Calculated properties

Calculations on Cd3S8Zn5 in P3m1 with HSEsol yield a computed min. direct gap of 2.198 eV. With DFT-LDA, we obtain for HfZrSi2O8 in P2 an average electron effective mass of 0.94 m₀.